{"formula": "LaAlGe", "sg": "P63/mmc", "xc": "DFT (r2SCAN)", "NN Al–Ge separation [angstrom]": 2.48, "NN La–Al separation [angstrom]": 3.29, "NN La–Ge separation [angstrom]": 3.29}
{"formula": "La4CaSb5", "sg": "No. 71", "xc": "r2SCAN+rVV10", "resistivity × MFP, worst axis [×10⁻¹⁶ Ω m²]": 53.8}
{"formula": "C14H26N2O10", "sg": "No. 1", "xc": "r2SCAN+rVV10", "a-axis hole mass mh,a [mₑ]": 1.9, "mh* (9° from b) [mₑ]": 20}
{"formula": "Hg2LuGd", "sg": "No. 123", "xc": "DFT (r2SCAN)", "plasma frequency [eV]": 3.79, "RMS Fermi velocity [×10⁵ m/s]": 4.18, "ρλ [×10⁻¹⁶ Ω m²]": 16.5, "smallest intraband plasma frequency [eV]": 2.42, "ωp,max [eV]": 4.32, "ρλ product along the best axis [×10⁻¹⁶ Ω m²]": 13.0}
{"formula": "W4Mo5", "sg": "I4/mmm", "xc": "DFT (r2SCAN)", "reflectance at 450 nm [%]": 57, "reflectance at 550 nm [%]": 57, "reflectance at 633 nm [%]": 58, "reflectance at 650 nm [%]": 58}
{"formula": "BiYbBa2Na3Sb2", "sg": "No. 38", "xc": "r2SCAN+rVV10", "volume per atom [Å³/atom]": 32.7}
{"formula": "Sn6CuSc2", "sg": "No. 65", "xc": "DFT (r2SCAN)", "modulus of rigidity [GPa]": 37.2, "Young's modulus E [GPa]": 94.7, "Poisson ratio": 0.27, "ρ_calc [g/cc]": 6.95, "bulk modulus (K) [GPa]": 69.7, "universal anisotropy index (5G_V/GR + KV/KR − 6)": 0.19}
{"formula": "SnCoBi2O6", "sg": "No. 14", "xc": "r2SCAN+U shifted to the HSE06 gap", "RI at 589 nm (along b)": 2.43, "refractive index nc at 589 nm": 2.47, "refractive index n at 589 nm for polarisation normal to (100)": 2.48}
{"formula": "C5H7FO4", "sg": "No. 14", "xc": "hybrid DFT (HSE06)", "calculated smallest direct band-gap energy Eg,dir [eV]": 6.63, "calculated SOC-corrected band gap [eV]": 6.62}
{"formula": "Rh6NbHf", "sg": "No. 187", "xc": "DFT (r2SCAN)", "g(EF) [per eV per atom]": 0.85}
{"formula": "NH4FePO4·H2O", "sg": "Pc", "xc": "r2SCAN+U+rVV10", "in-plane electron effective mass [mₑ]": 0.80, "electron effective mass mn* (density of states) [mₑ]": 0.65, "effective DOS Nc (T = 300 K) [per cm³]": 1.3e+19, "separation between the lowest conduction band and the next one of the same spin [eV]": 0.12, "DOS effective mass m*_DOS (holes) [mₑ]": 41, "effective density of states at the valence band edge at room temperature [per cm³]": 6.6e+21}
{"formula": "Nb3AsS3", "sg": "No. 176", "xc": "DFT (r2SCAN)", "interband imaginary permittivity ε″ at 3 eV": 9.7, "interband imaginary permittivity ε″ at 5 eV": 9.2}